DFT-PBEsol predicts that the (110) surface of Al4Cu3Co [P4/mmm] (10.3 Å film) has a calculated bandgap energy of 0.00 eV.

DFT-PBEsol predicts that C on the As site (C_As) in Al3BP3As [Pmm2] (1 in 4) has a calculated width of the largest electronic gap close to EF of 0.548 eV and a calculated HOMO-LUMO gap of 0.000 eV.

PET-OMat-S (machine-learned potential) gives a neutral vacant Lu site (Va_Lu) in LuB2C [Pbam] (32-atom cell, from the pure elements) a formation energy E_f of 4.02 eV.

DFT-PBEsol gives a neutral vacant Zr site (Va_Zr) in ZnZr2N [P6_3/mmc] (32-atom cell) a DOS near EF (about ±0.4 eV) of 0.550 states/eV per atom.

DFT-PBEsol gives Sc5AsSe4 [Immm] a K0 of 91 GPa.

DFT-PBEsol predicts that the (11-20) surface of CrTi2ZrN4 [R3m] (4.6 Å film) has a surface energy of 2.83 J m⁻².

DFT-PBEsol gives Sn on the In site (Sn_In) in InNa5S4 [P2_1/m] (1 in 4) a substitution energy E_sub of 1.15 eV.

DFT (LDA) gives a neutral vacant Zr site (Va_Zr) (3-fold site) in InZr4N3 [P6_3/mmc] (48-atom cell, from the pure elements) (remark: doubtful: it includes the strain energy of another functional's geometry) a formation energy E_f of 3.77 eV.

DFT-HSE06 gives a neutral N interstitial in LaRh6Ge4 [P-6m2] (33-atom cell, from the pure elements) (remark: doubtful: it includes the strain energy of another functional's geometry) a formation energy E_f of 2.46 eV.

DFT (LDA) predicts that AgYSe2 [P-42_1m] has a calculated bandgap energy of 0.84 eV.

r2SCAN+D3(BJ) predicts that Ag substituting for Mg in MgHgSi2P4 [I-4] (1 in 8) has a net magnetic moment of the simulation cell (spin only) of 0.965 μ_B and a highest spin moment of any atom of 0.120 μ_B.

r2SCAN-L predicts that Ni2Ge [P63/mmc] has a DOS near EF (about ±0.4 eV) of 0.576 states/eV per atom.

SCAN+rVV10 predicts that CoFeMnScC [Pmmm] (remark: doubtful: it includes the strain energy of another functional's geometry) has an E_mix (ref. ScMnCo2C and ScMnFe2C, both P4/mmm) of -14.99 meV atom⁻¹.

DFT-PBEsol gives the (001) surface of Pd8InSn2 [Immm] (18.2 Å film) (remark: doubtful) a DOS near EF (about ±0.2 eV) of 0.354 states/eV per atom.

DFT (LDA) gives a neutral vacant Sc site (Va_Sc) (next to 1 P and 4 S) in Sc8P3S4 [C2/m] (30-atom cell, from the pure elements) (remark: doubtful: it includes the strain energy of another functional's geometry) a formation energy E_f of 2.60 eV.

DFT-PBEsol gives a neutral Sc-on-Ag antisite defect (Sc_Ag) in AgSc2Si2 [P4/mbm] (30-atom cell) a DOS near EF (about ±0.4 eV) of 0.520 states/eV per atom.